DFT results

clean W(110) surface, reaction [C6H5N]H* + LaCp3 → [C6H5N]La(C5H5)2* + CpH (LaCp3 = tris(cyclopentadienyl)lanthanum) at a full inhibitor layer of aniline (bound by aniline → C6H6N* + ½ H2; 2.7 per nm²), supercell area 1.48 nm², p$_{gas}$ = 10 Pa; transition-state theory on rev-vdW-DF2//r2SCAN+rVV10 (remark: not checked against measurements; with estimated vibrations); lg(k/s⁻¹) for the reaction starting from the adsorbed state, 250 °C -1.7